DFT results

At the ωB97M-V//ωB97X-D3(BJ) level, gaseous AlCl3(PH3) (name: trichloro(phosphine)aluminium) shows an excess-electron MO fraction outside the free atoms' occupied AO shells (optimized anion) of 12 % and a root-mean-square orbital radius r$_{rms}$ of the excess electron (relaxed anion) of 2.3 Å.
At the ωB97M-V//ωB97X-D3(BJ) level, gaseous SnMe3(SiH3) (name: trimethyl(silyl)tin) (remark: the ion is at best metastable) shows an excess-electron MO fraction outside the free atoms' occupied AO shells (optimized anion) of 6 % and a root-mean-square orbital radius r$_{rms}$ of the excess electron (relaxed anion) of 2.6 Å.
According to ωB97M-V//ωB97X-D3(BJ), gaseous Mo(CO)3(PMe3) (name: tricarbonyl(trimethylphosphine)molybdenum) has an excess-electron MO fraction outside the free atoms' occupied AO shells (optimized anion) of 17 % and a root-mean-square orbital radius r$_{rms}$ of the excess electron (relaxed anion) of 2.4 Å.
At the ωB97M-V//ωB97X-D3(BJ) level, gaseous SnMe3(NH2) (name: amidotrimethyltin) (remark: the ion is at best metastable) shows an excess-electron MO fraction outside the free atoms' occupied AO shells (optimized anion) of 12 % and a root-mean-square orbital radius r$_{rms}$ of the excess electron (relaxed anion) of 2.6 Å.
At the ωB97M-V//ωB97X-D3(BJ) level, gaseous GaMe2(OMe) (name: methoxodimethylgallium) (remark: the ion is at best metastable) shows an excess-electron MO fraction outside the free atoms' occupied AO shells (optimized anion) of 12 % and a root-mean-square orbital radius r$_{rms}$ of the excess electron (relaxed anion) of 2.3 Å.
According to ωB97M-V//ωB97X-D3(BJ), gaseous SnMe3(SiCl3) (name: trimethyl(trichlorosilyl)tin) has an excess-electron MO fraction outside the free atoms' occupied AO shells (optimized anion) of 7 % and a root-mean-square orbital radius r$_{rms}$ of the excess electron (relaxed anion) of 2.5 Å.